Computed values

PET-OMAD-S (machine-learned potential) predicts that RuPt2Ni in P4/mmm (-2.4% uniaxial strain parallel to [110]) has a minimum optical phonon frequency ω_min at the Γ point (imaginary modes negative) of 106.0 cm^-1.
DFT (PBEsol) predicts that scandium tantalate in Pc (pressure: 6 GPa) has a minimum optical phonon frequency ω_min at the Γ point (imaginary modes negative) of 137.3 cm^-1, a mean high-frequency relative permittivity of 5.672 and a static refractive index n(0) averaged over directions of 2.382.
MACE-MPA-0 (machine-learned potential) predicts that CuCdSn2O4 in Amm2 (remark: doubtful: it relaxed to a cell whose proportions differ from the given one's by over 8%) has a minimum optical phonon frequency ω_min at the Γ point (imaginary modes negative) of -38.45 cm^-1.
SevenNet-l3i5 (machine-learned potential) predicts that LiFeS2O8 in C2/m has a minimum optical phonon frequency ω_min at the Γ point (imaginary modes negative) of -101.0 cm^-1.